Computed values

compound, symmetry, method, remark, formation energy [eV/atom]
HfVO4, I41md, PBEsol, doubtful: it includes the strain energy of another functional's geometry, -3.0
NbMo2N3, P-3m1, MACE-MPA-0 (machine-learned potential), -, -0.6